DFT results

atomic Co adsorbed on Al/Co-terminated CoAl(110) precovered with 6.6 Cl per nm², 0.91 nm² cell by rev-vdW-DF2 -> shortest interfacial Co–Al bond, adsorbate Co to surface Al 2.30 Å, shortest bond from adsorbate Co to surface Co 2.57 Å